Simulation summary

crystal	symmetry	method	result
gold indium bismuth antimonide (Au4InBiSb2)	I4/mmm	DFT (r2SCAN)	ρλ along the worst axis 10.6 ×10⁻¹⁶ Ω m²
Ti5NbSn2	P-4m2	DFT (r2SCAN)	ρλ along the worst axis 17.7 ×10⁻¹⁶ Ω m²; spin polarisation of the current 45 %
lanthanum ruthenium arsenide (LaRu2As2)	P4/nmm	DFT (r2SCAN)	ρλ along the worst axis 26.0 ×10⁻¹⁶ Ω m²
MoSi2-type Zr2Pd	I4/mmm	DFT (r2SCAN)	ρλ along the worst axis 13.9 ×10⁻¹⁶ Ω m²
MoPt12In3	P4/mmm	DFT (r2SCAN)	ρλ along the worst axis 35.6 ×10⁻¹⁶ Ω m²; spin polarisation of the current 13 %
intermetallic BaPt4In4	P42/nmc	DFT (r2SCAN)	ρλ along the worst axis 21.6 ×10⁻¹⁶ Ω m²
intermetallic La5Mg8Sn8	C2/m	DFT (r2SCAN)	ρλ along the worst axis 126 ×10⁻¹⁶ Ω m²
intermetallic YMg6Ag2	P4/mmm	DFT (r2SCAN)	ρλ along the worst axis 14.4 ×10⁻¹⁶ Ω m²